Calculations on the Al₀.₀₆₂₅Ga₀.₉₃₇₅N–In₀.₀₆₂₅Al₀.₉₃₇₅N heterointerface on GaN(0001) with HSE06+SOC yield a CBO (second layer − the first layer) of 0.897 eV, a theoretical Eg(first layer) of 3.346 eV and a theoretical Eg(second layer) of 4.718 eV.

With r²SCAN+rVV10, we obtain for C2/c Bi2Se3O10(100) on P42/mmc PtS(112) an interfacial work of separation of 0.47 J/m2, a shortest film–substrate distance of 2.09 Å and a potential step due to the interface dipole of 0.74 eV.

With r²SCAN+rVV10, we obtain for MnPt(101) on trigonal SiO₂(101̄0) a shortest film–substrate distance of 1.91 Å.

With r²SCAN+rVV10 with HSE06 band edges, we obtain for the LaCrO₃(110)/Nb₂O₅(100) heterojunction a VBO (film − the substrate) of 0.86 eV and a CBO (film − the substrate) of 1.16 eV.

With HSE06 with r²SCAN's spin-orbit shift, we obtain for monolayer WTeS stacked on monolayer MoSTe a theoretical Eg(bottom layer) of 1.490 eV and a theoretical Eg(top layer) of 1.649 eV.

Calculations on the Sr₀.₅Pb₀.₅TiO₃–SrTiO₃ heterointerface on Sr₀.₅Pb₀.₅TiO₃(001) with a dielectric-dependent hybrid+SOC (remark: this method failed a lab check: barrier for electrons) yield a CBO (second layer − the first layer) of 0.061 eV.

Calculations on the In₀.₅Ga₀.₅As–InAs₀.₁₂₅P₀.₈₇₅ heterointerface on InP(001) with HSE06+SOC yield a CBO (second layer − the first layer) of 0.231 eV, a VBO (first layer − the second layer) of 0.351 eV, a theoretical Eg(first layer) of 0.652 eV and a theoretical Eg(second layer) of 1.234 eV.

Calculations on LaMg₃(100) on SrWO₄(001) with r²SCAN+rVV10 (remark: this method failed a lab check: work of separation) yield an interfacial work of separation of 1.03 J/m2.

With r²SCAN+rVV10, we obtain for Ag(111) on TiSi2(010) (C49 structure) an interfacial work of separation of 2.29 J/m2, an interfacial work of adhesion (bounded above by 2γ of the metal) of 2.29 J/m2, a wetting angle of 32 degrees and an equilibrium interface separation deq of 2.10 Å.

With r²SCAN+rVV10 with HSE06 band edges, we obtain for the ZnSnAs₂(110)/ZnGeAs₂(110) heterojunction (remark: not checked against measurements) a VBO (film − the substrate) of 0.01 eV and a CBO (film − the substrate) of -0.37 eV.

Calculations on P6/mmm MgB2(0001) on R-3 In6WO12(0001) with r²SCAN+rVV10 (remark: this method failed a lab check: work of separation) yield an interfacial work of separation of 2.56 J/m2.

With r²SCAN+rVV10, we obtain for DyH₂(111) on Ge(111) (remark: this method failed a lab check: work of separation) an interfacial work of separation of 1.78 J/m2.

Calculations on Pd₂₀Te₇(011̄2) on MgAl₂O₄(110) with r²SCAN+rVV10 yield a shortest film–substrate distance of 2.11 Å and a potential step due to the interface dipole of 0.23 eV.

Calculations on the Al₀.₅₆₂₅Ga₀.₄₃₇₅N–GaN heterointerface on GaN(101̄0) with HSE06+SOC (remark: this method failed a lab check: barrier for holes) yield a VBO (first layer − the second layer) of -0.337 eV.

With r²SCAN+rVV10 with HSE06 band edges, we obtain for PtTeSe on Mo0.25W0.75S2 (remark: this method failed a lab check: barrier for holes) a VBO (bottom layer − the top layer) of -0.331 eV.

With r²SCAN+rVV10 with HSE06 band edges, we obtain for the Ba₃P₁₄(010)/SrTiO₃(110) heterojunction a VBO (film − the substrate) of 1.81 eV and a CBO (film − the substrate) of 0.91 eV.